Computed values

Formula & Symmetry & Case & Theory & Formation energy from the elements [eV per atom] \\
\hline
Zn$_{32}$CTe$_{24}$Se$_8$ & Cmm2, No. 35 & spin polarization neglected & r2SCAN+rVV10 & -0.50 \\
cesium copper oxide CsCu$_3$O$_2$ & P$\bar{3}$m1, No. 164 & - & DFT-r2SCAN & -0.82 \\
Sn$_4$Se$_3$S & Pmn2$_1$, No. 31 & - & DFT-HSE06 & -0.39 \\
K3As2Te4 & C2/c & - & DFT-r2SCAN & -0.66 \\
HfNbO4 & I41md & - & r2SCAN+rVV10 & -3.26 \\
Fe$_3$Ir$_2$ intermetallic & C2/m, No. 12 & - & DFT-r2SCAN & -0.09 \\
Al$_{15}$C$_8$SbS$_8$ & P1, No. 1 & spin polarization neglected & r2SCANh & -0.59 \\
Fe-langasite Fe$_3$Ba$_3$SbSi$_2$O$_{14}$ & - & - & DFT-HSE06 & -2.46 \\